Relaxed structures from a DFT study of interstitial Li at the Frank partial of interstitial type in Si (Fd-3m)

They can include metastable forms and reference structures, such as a clean host or a free molecule. Learned potentials proposed many of the starting structures, and made any amorphous part.

The defect in the dipole's cell (LiSi624, charge +1), relaxed in r2SCAN:
625
Lattice="20.0514 -20.3168 -0.0005 20.2121 20.3168 -0.0013 0 0 15.3992" pbc="T T T"
Si 25.358 -12.391 0.021
Si 18.645 -9.758 0.018
Si 14.113 -9.165 0.003
Si 20.893 -9.01 0.04
Si 14.13 -6.773 0.042
Si 25.558 6.786 0.042
Si 18.797 9.02 0.038
Si 25.577 9.179 0.002
Si 21.045 9.77 0.017
Si 14.338 12.401 0.02
Si 25.37 -10.048 0.059
Si 27.655 -9.519 0.103
Si 27.649 -7.135 0.123
Si 20.914 -6.659 0.079
Si 29.917 -6.56 0.134
Si 23.193 -5.972 0.102
Si 16.364 -5.899 0.067
Si 23.227 -3.596 0.143
Si 16.376 -3.519 0.118
Si 11.797 -2.813 0.12
Si 18.654 -2.738 0.129
Si 21.03 2.751 0.128
Si 27.893 2.833 0.12
Si 23.308 3.532 0.118
Si 16.448 3.605 0.14
Si 23.324 5.912 0.066
Si 16.492 5.981 0.1
Si 9.775 6.562 0.132
Si 18.77 6.67 0.079
Si 12.039 7.143 0.12
Si 12.037 9.525 0.104
Si 14.32 10.057 0.058
Si 29.931 -4.159 0.188
Si 25.51 -2.883 0.179
Si 18.705 -0.366 0.192
Si 20.98 0.379 0.192
Si 14.162 2.895 0.167
Si 9.757 4.165 0.177
Si 25.515 -0.461 0.28
Si 14.172 0.474 0.279
Si 11.912 -0.295 0.424
Si 27.777 0.314 0.446
Si 8.304 -1.34 1.472
Si 31.4 1.359 1.495
Si 6.017 -1.137 1.597
Si 33.687 1.163 1.597
Si 19.755 -19.146 1.748
Si 35.867 -1.95 1.737
Si 33.768 -1.096 1.694
Si 5.957 1.125 1.655
Si 3.849 1.957 1.738
Si 37.821 1.983 1.731
Si 22.095 18.348 1.73
Si 19.95 19.16 1.748
Si 17.565 -15.992 1.835
Si 6.387 -4.77 1.84
Si 8.504 -3.637 1.839
Si 31.188 3.658 1.841
Si 33.309 4.785 1.839
Si 22.134 16.006 1.833
Si 24.12 -16.06 1.869
Si 19.759 -15.201 1.853
Si 26.442 -13.251 1.945
Si 13.08 -13.205 1.867
Si 19.754 -12.87 1.897
Si 15.264 -12.23 1.887
Si 21.989 -12.143 1.919
Si 15.27 -9.874 1.925
Si 10.806 -9.576 1.891
Si 17.498 -9.018 1.947
Si 10.853 -7.197 1.887
Si 33.332 -4.731 1.899
Si 35.629 -4.248 1.866
Si 6.364 4.74 1.898
Si 28.837 7.21 1.887
Si 22.193 9.03 1.945
Si 28.885 9.59 1.89
Si 24.421 9.887 1.924
Si 17.707 12.153 1.918
Si 24.431 12.244 1.886
Si 19.941 12.883 1.896
Si 26.613 13.22 1.865
Si 13.249 13.259 1.942
Si 19.939 15.213 1.852
Si 28.737 -10.439 2.032
Si 22.007 -9.808 1.961
Si 24.282 -9.182 1.986
Si 30.999 -7.492 2.045
Si 24.301 -6.819 2.022
Si 17.513 -6.657 1.988
Si 26.581 -6.201 2.05
Si 12.974 -6.032 1.971
Si 19.775 -5.882 2.008
Si 12.964 -3.595 2.035
Si 15.223 -2.736 2.05
Si 19.878 3.53 2.049
Si 26.723 3.609 2.037
Si 19.912 5.894 2.007
Si 26.715 6.047 1.97
Si 13.106 6.209 2.048
Si 22.174 6.669 1.988
Si 15.385 6.828 2.021
Si 8.693 7.498 2.042
Si 15.408 9.192 1.985
Si 17.683 9.818 1.96
Si 10.952 10.445 2.032
Si 26.616 -3.794 2.086
Si 19.804 -3.518 2.05
Si 28.894 -3.145 2.145
Si 22.09 -2.787 2.071
Si 22.12 -0.41 2.124
Si 17.566 0.423 2.124
Si 17.591 2.799 2.068
Si 24.463 2.75 2.05
Si 10.791 3.157 2.136
Si 13.069 3.801 2.083
Si 15.3 -0.34 2.177
Si 24.386 0.354 2.179
Si 28.813 -0.708 2.438
Si 10.877 0.719 2.424
Si 8.829 -0.07 3.335
Si 30.863 0.08 3.344
Si 5.041 -1.929 3.543
Si 34.662 1.948 3.548
Si 32.531 -1.587 3.58
Si 2.888 -1.159 3.645
Si 36.816 1.173 3.644
Si 7.157 1.595 3.575
Si 20.766 -18.341 3.678
Si 36.857 -1.14 3.663
Si 2.851 1.154 3.662
Si 18.941 18.354 3.677
Si 20.835 -15.999 3.774
Si 23.051 -15.261 3.796
Si 16.47 -15.225 3.766
Si 16.431 -12.904 3.808
Si 23.078 -12.948 3.841
Si 18.644 -12.098 3.826
Si 11.953 -10.233 3.817
Si 9.705 -6.543 3.803
Si 5.184 -4.218 3.755
Si 9.727 -4.152 3.787
Si 32.245 -3.873 3.817
Si 7.446 3.881 3.819
Si 29.962 4.167 3.789
Si 34.513 4.236 3.755
Si 29.985 6.558 3.802
Si 32.12 7.72 3.795
Si 27.738 10.246 3.816
Si 21.051 12.11 3.824
Si 27.784 12.61 3.795
Si 23.264 12.918 3.807
Si 16.616 12.958 3.839
Si 23.228 15.239 3.764
Si 16.648 15.271 3.795
Si 18.864 16.012 3.772
Si 25.358 -12.392 3.87
Si 25.37 -10.048 3.909
Si 18.646 -9.758 3.868
Si 14.113 -9.165 3.853
Si 20.894 -9.009 3.889
Si 14.13 -6.773 3.892
Si 20.917 -6.659 3.929
Si 16.364 -5.899 3.917
Si 23.324 5.912 3.916
Si 16.492 5.981 3.949
Si 18.77 6.67 3.928
Si 25.558 6.786 3.892
Si 18.796 9.02 3.888
Si 25.578 9.178 3.852
Si 21.045 9.77 3.867
Si 14.32 10.057 3.907
Si 14.336 12.401 3.869
Si 27.654 -9.519 3.953
Si 27.649 -7.137 3.97
Si 29.913 -6.556 3.983
Si 23.195 -5.97 3.951
Si 29.933 -4.159 4.029
Si 23.236 -3.594 3.991
Si 16.377 -3.519 3.968
Si 25.522 -2.884 4.019
Si 11.797 -2.813 3.97
Si 18.654 -2.738 3.979
Si 18.706 -0.365 4.042
Si 20.981 0.379 4.042
Si 21.031 2.751 3.978
Si 27.892 2.829 3.972
Si 14.162 2.895 4.017
Si 23.309 3.532 3.968
Si 16.448 3.605 3.99
Si 9.757 4.165 4.026
Si 9.775 6.563 3.982
Si 12.039 7.144 3.969
Si 12.036 9.526 3.953
Si 25.513 -0.462 4.131
Si 14.172 0.474 4.129
Si 11.912 -0.295 4.274
Si 27.771 0.311 4.282
Si 8.303 -1.34 5.322
Si 31.393 1.357 5.325
Si 6.017 -1.137 5.447
Si 33.68 1.15 5.444
Si 33.746 -1.111 5.498
Si 5.957 1.125 5.505
Si 19.755 -19.146 5.598
Si 35.853 -1.947 5.584
Si 3.848 1.956 5.588
Si 37.821 1.983 5.579
Si 22.098 18.348 5.58
Si 19.953 19.16 5.596
Si 24.12 -16.061 5.718
Si 17.564 -15.993 5.685
Si 19.759 -15.202 5.703
Si 13.079 -13.205 5.717
Si 19.754 -12.871 5.747
Si 15.263 -12.23 5.737
Si 10.806 -9.576 5.741
Si 10.853 -7.197 5.737
Si 6.387 -4.77 5.69
Si 33.334 -4.733 5.742
Si 35.628 -4.246 5.715
Si 8.504 -3.637 5.689
Si 31.189 3.653 5.689
Si 6.363 4.74 5.747
Si 33.307 4.786 5.688
Si 28.837 7.209 5.738
Si 28.885 9.589 5.74
Si 24.431 12.243 5.735
Si 19.941 12.882 5.745
Si 26.613 13.22 5.715
Si 19.94 15.213 5.701
Si 22.134 16.006 5.683
Si 26.441 -13.251 5.794
Si 21.989 -12.143 5.769
Si 15.27 -9.873 5.775
Si 22.007 -9.808 5.811
Si 24.282 -9.182 5.835
Si 17.498 -9.018 5.796
Si 17.514 -6.656 5.838
Si 12.974 -6.033 5.82
Si 26.715 6.046 5.821
Si 22.174 6.669 5.837
Si 22.193 9.03 5.795
Si 15.408 9.192 5.834
Si 17.683 9.818 5.81
Si 24.421 9.886 5.774
Si 17.707 12.153 5.767
Si 13.25 13.258 5.793
Si 28.737 -10.439 5.881
Si 30.998 -7.492 5.891
Si 24.302 -6.818 5.872
Si 26.582 -6.2 5.897
Si 19.776 -5.881 5.857
Si 26.617 -3.793 5.933
Si 12.963 -3.595 5.885
Si 19.806 -3.518 5.899
Si 22.094 -2.786 5.918
Si 15.223 -2.736 5.899
Si 24.463 2.75 5.9
Si 17.591 2.8 5.917
Si 19.878 3.531 5.899
Si 26.723 3.609 5.886
Si 13.069 3.802 5.933
Si 19.912 5.894 5.857
Si 13.105 6.209 5.897
Si 15.385 6.828 5.871
Si 8.693 7.498 5.891
Si 10.952 10.445 5.881
Si 28.895 -3.147 5.986
Si 22.119 -0.41 5.975
Si 15.3 -0.34 6.026
Si 17.566 0.423 5.974
Si 24.385 0.354 6.028
Si 10.791 3.157 5.986
Si 28.811 -0.708 6.277
Si 10.877 0.719 6.273
Si 8.829 -0.07 7.184
Si 30.863 0.08 7.18
Si 5.041 -1.928 7.394
Si 32.532 -1.587 7.405
Si 7.157 1.595 7.425
Si 34.662 1.947 7.386
Si 20.765 -18.341 7.528
Si 2.887 -1.159 7.496
Si 36.861 -1.14 7.502
Si 2.85 1.154 7.512
Si 36.815 1.173 7.493
Si 18.944 18.353 7.524
Si 20.834 -15.999 7.623
Si 23.051 -15.262 7.646
Si 16.47 -15.226 7.615
Si 5.184 -4.218 7.605
Si 9.727 -4.152 7.637
Si 29.965 4.163 7.637
Si 34.513 4.235 7.602
Si 32.12 7.719 7.645
Si 27.784 12.611 7.644
Si 23.228 15.239 7.614
Si 16.649 15.27 7.641
Si 18.865 16.012 7.621
Si 16.431 -12.904 7.658
Si 23.078 -12.948 7.691
Si 25.357 -12.392 7.72
Si 18.643 -12.098 7.676
Si 11.952 -10.233 7.667
Si 18.646 -9.758 7.718
Si 14.113 -9.165 7.703
Si 20.894 -9.009 7.739
Si 14.13 -6.773 7.742
Si 9.705 -6.543 7.652
Si 32.242 -3.871 7.657
Si 7.446 3.881 7.669
Si 29.987 6.555 7.653
Si 25.558 6.786 7.741
Si 18.796 9.02 7.738
Si 25.578 9.178 7.702
Si 21.045 9.77 7.717
Si 27.738 10.246 7.666
Si 21.051 12.11 7.674
Si 14.337 12.4 7.717
Si 23.264 12.918 7.656
Si 16.616 12.957 7.689
Si 25.37 -10.048 7.758
Si 27.654 -9.519 7.802
Si 27.649 -7.137 7.817
Si 20.917 -6.659 7.779
Si 29.913 -6.556 7.83
Si 23.196 -5.97 7.799
Si 16.364 -5.899 7.766
Si 23.236 -3.594 7.839
Si 16.376 -3.519 7.817
Si 11.797 -2.813 7.819
Si 18.653 -2.738 7.827
Si 21.03 2.751 7.828
Si 27.892 2.828 7.82
Si 23.308 3.532 7.817
Si 16.448 3.605 7.84
Si 23.324 5.912 7.766
Si 16.491 5.982 7.799
Si 9.775 6.562 7.831
Si 18.77 6.67 7.778
Si 12.039 7.144 7.819
Si 12.036 9.526 7.802
Si 14.32 10.056 7.758
Si 29.932 -4.159 7.873
Si 25.521 -2.883 7.864
Si 18.704 -0.366 7.891
Si 20.979 0.379 7.891
Si 14.162 2.895 7.867
Si 9.757 4.165 7.876
Si 25.515 -0.462 7.98
Si 14.172 0.474 7.979
Si 11.912 -0.295 8.124
Si 27.776 0.31 8.125
Si 8.304 -1.34 9.172
Si 31.396 1.35 9.164
Si 6.017 -1.137 9.297
Si 33.779 -1.097 9.295
Si 33.684 1.162 9.29
Si 19.753 -19.146 9.448
Si 35.874 -1.95 9.43
Si 5.957 1.125 9.355
Si 3.849 1.957 9.437
Si 37.819 1.983 9.429
Si 22.095 18.348 9.43
Si 19.95 19.16 9.446
Si 17.565 -15.993 9.534
Si 6.387 -4.77 9.539
Si 8.504 -3.636 9.539
Si 31.189 3.648 9.54
Si 33.308 4.783 9.537
Si 22.134 16.007 9.533
Si 24.12 -16.06 9.568
Si 19.759 -15.202 9.553
Si 26.442 -13.251 9.644
Si 13.079 -13.207 9.566
Si 19.754 -12.871 9.596
Si 15.263 -12.232 9.587
Si 21.989 -12.143 9.619
Si 15.269 -9.874 9.625
Si 10.806 -9.576 9.591
Si 17.498 -9.019 9.646
Si 10.853 -7.197 9.587
Si 33.338 -4.736 9.572
Si 35.633 -4.247 9.564
Si 6.364 4.74 9.597
Si 28.836 7.21 9.586
Si 22.192 9.03 9.645
Si 28.885 9.589 9.59
Si 24.421 9.887 9.624
Si 17.707 12.153 9.617
Si 24.431 12.244 9.585
Si 19.941 12.883 9.595
Si 26.613 13.221 9.565
Si 13.251 13.255 9.643
Si 19.94 15.214 9.551
Si 28.737 -10.439 9.73
Si 22.007 -9.808 9.66
Si 24.282 -9.182 9.685
Si 30.999 -7.493 9.737
Si 24.301 -6.819 9.721
Si 17.513 -6.657 9.687
Si 26.582 -6.2 9.744
Si 12.974 -6.033 9.67
Si 19.774 -5.882 9.706
Si 12.964 -3.595 9.734
Si 19.804 -3.519 9.748
Si 15.223 -2.736 9.749
Si 24.462 2.75 9.749
Si 19.878 3.53 9.749
Si 26.722 3.609 9.733
Si 19.912 5.894 9.706
Si 26.715 6.047 9.67
Si 13.106 6.209 9.747
Si 22.173 6.669 9.687
Si 15.385 6.828 9.721
Si 8.693 7.498 9.741
Si 15.408 9.192 9.685
Si 17.683 9.818 9.66
Si 10.952 10.443 9.731
Si 26.613 -3.793 9.778
Si 28.891 -3.144 9.829
Si 22.09 -2.787 9.764
Si 22.117 -0.41 9.823
Si 17.566 0.423 9.824
Si 17.591 2.799 9.767
Si 10.791 3.157 9.835
Si 13.069 3.801 9.782
Si 15.3 -0.34 9.876
Si 24.382 0.355 9.874
Si 28.819 -0.705 10.128
Si 10.877 0.719 10.123
Si 8.829 -0.07 11.034
Si 30.882 0.075 11.034
Si 5.041 -1.929 11.243
Si 32.615 -1.578 11.222
Si 34.661 1.946 11.241
Si 2.887 -1.159 11.345
Si 36.815 1.174 11.344
Si 7.157 1.595 11.275
Si 20.765 -18.341 11.377
Si 36.856 -1.139 11.36
Si 2.851 1.155 11.362
Si 18.94 18.354 11.376
Si 20.835 -15.999 11.473
Si 23.051 -15.261 11.496
Si 16.471 -15.226 11.465
Si 16.431 -12.905 11.507
Si 23.079 -12.948 11.54
Si 18.643 -12.098 11.525
Si 11.952 -10.233 11.516
Si 9.705 -6.543 11.502
Si 5.184 -4.218 11.455
Si 9.726 -4.152 11.487
Si 32.253 -3.881 11.497
Si 7.446 3.881 11.519
Si 29.963 4.166 11.486
Si 34.514 4.235 11.452
Si 29.985 6.558 11.501
Si 32.12 7.719 11.494
Si 27.738 10.246 11.516
Si 21.051 12.11 11.524
Si 27.784 12.611 11.494
Si 23.264 12.918 11.506
Si 16.617 12.956 11.539
Si 23.229 15.239 11.464
Si 16.649 15.27 11.492
Si 18.865 16.012 11.471
Si 25.358 -12.392 11.57
Si 25.37 -10.048 11.608
Si 18.645 -9.758 11.567
Si 14.113 -9.165 11.553
Si 20.893 -9.01 11.588
Si 14.13 -6.773 11.592
Si 20.914 -6.66 11.628
Si 23.193 -5.972 11.648
Si 16.363 -5.899 11.616
Si 23.324 5.912 11.616
Si 16.492 5.981 11.649
Si 18.77 6.669 11.628
Si 25.558 6.786 11.591
Si 18.797 9.02 11.588
Si 25.577 9.179 11.552
Si 21.045 9.77 11.567
Si 14.32 10.057 11.608
Si 14.338 12.402 11.57
Si 27.655 -9.52 11.652
Si 27.648 -7.136 11.666
Si 29.919 -6.572 11.686
Si 29.914 -4.174 11.714
Si 23.227 -3.596 11.686
Si 16.376 -3.519 11.667
Si 25.509 -2.881 11.703
Si 11.797 -2.813 11.669
Si 18.654 -2.738 11.677
Si 18.705 -0.366 11.742
Si 20.98 0.379 11.742
Si 21.03 2.751 11.678
Si 27.889 2.832 11.67
Si 14.162 2.895 11.717
Si 23.308 3.532 11.667
Si 16.448 3.605 11.689
Si 9.758 4.165 11.726
Si 9.775 6.563 11.681
Si 12.039 7.143 11.669
Si 12.037 9.526 11.652
Si 25.507 -0.461 11.826
Si 14.172 0.474 11.829
Si 11.912 -0.295 11.974
Si 27.765 0.312 11.967
Si 8.304 -1.34 13.022
Si 31.394 1.359 13.023
Si 6.017 -1.137 13.146
Si 33.682 1.162 13.146
Li 31.044 -2.038 13.161
Si 33.769 -1.098 13.2
Si 5.957 1.125 13.205
Si 19.755 -19.146 13.298
Si 35.868 -1.952 13.287
Si 3.848 1.957 13.287
Si 37.821 1.983 13.279
Si 22.096 18.348 13.28
Si 19.95 19.16 13.297
Si 24.12 -16.06 13.418
Si 17.565 -15.993 13.384
Si 19.759 -15.202 13.403
Si 13.08 -13.205 13.416
Si 19.753 -12.871 13.446
Si 15.264 -12.231 13.436
Si 10.806 -9.576 13.44
Si 10.853 -7.197 13.437
Si 6.387 -4.77 13.389
Si 33.334 -4.728 13.443
Si 35.631 -4.249 13.414
Si 8.504 -3.636 13.389
Si 31.19 3.659 13.386
Si 6.364 4.74 13.447
Si 33.311 4.786 13.387
Si 28.836 7.21 13.436
Si 28.885 9.59 13.44
Si 24.431 12.244 13.435
Si 19.941 12.883 13.445
Si 26.613 13.221 13.415
Si 19.94 15.214 13.401
Si 22.134 16.006 13.383
Si 26.442 -13.251 13.494
Si 21.988 -12.145 13.468
Si 15.27 -9.874 13.474
Si 22.004 -9.811 13.51
Si 24.279 -9.187 13.535
Si 17.498 -9.018 13.496
Si 17.513 -6.657 13.537
Si 12.974 -6.033 13.52
Si 26.715 6.048 13.52
Si 22.174 6.669 13.537
Si 22.193 9.03 13.495
Si 15.408 9.191 13.535
Si 17.684 9.818 13.51
Si 24.421 9.887 13.473
Si 17.707 12.153 13.467
Si 13.25 13.26 13.494
Si 28.737 -10.438 13.581
Si 31.002 -7.496 13.597
Si 24.292 -6.825 13.571
Si 26.573 -6.217 13.598
Si 19.774 -5.882 13.557
Si 26.552 -3.812 13.63
Si 12.963 -3.595 13.584
Si 19.804 -3.518 13.599
Si 22.091 -2.787 13.617
Si 15.223 -2.736 13.599
Si 17.591 2.799 13.617
Si 24.462 2.75 13.6
Si 19.878 3.53 13.599
Si 26.721 3.61 13.585
Si 13.069 3.801 13.632
Si 19.912 5.894 13.556
Si 13.106 6.209 13.597
Si 15.385 6.828 13.571
Si 8.693 7.498 13.591
Si 10.953 10.441 13.582
Si 28.816 -3.195 13.71
Si 22.119 -0.41 13.674
Si 15.3 -0.34 13.726
Si 17.566 0.423 13.674
Si 24.385 0.355 13.727
Si 10.791 3.157 13.685
Si 28.781 -0.706 13.977
Si 10.877 0.719 13.973
Si 8.829 -0.07 14.884
Si 30.857 0.105 14.898
Si 5.041 -1.928 15.093
Si 7.157 1.595 15.124
Si 34.665 1.947 15.093
Si 20.765 -18.341 15.227
Si 32.586 -1.555 15.158
Si 2.887 -1.159 15.195
Si 36.857 -1.138 15.211
Si 2.85 1.155 15.211
Si 36.818 1.174 15.194
Si 18.941 18.353 15.226
Si 20.835 -15.999 15.323
Si 23.051 -15.261 15.346
Si 16.471 -15.225 15.315
Si 5.184 -4.218 15.305
Si 9.727 -4.152 15.337
Si 29.966 4.166 15.336
Si 34.513 4.236 15.303
Si 32.121 7.72 15.344
Si 27.784 12.611 15.344
Si 23.228 15.239 15.314
Si 16.648 15.27 15.344
Si 18.864 16.011 15.321
Si 16.431 -12.904 15.358
Si 23.079 -12.948 15.391
Si 18.643 -12.098 15.375
Si 11.952 -10.233 15.366
Si 9.705 -6.543 15.352
Si 32.251 -3.859 15.369
Si 7.446 3.881 15.369
Si 29.986 6.558 15.351
Si 27.738 10.247 15.365
Si 21.052 12.11 15.374
Si 23.264 12.918 15.356
Si 16.617 12.957 15.389
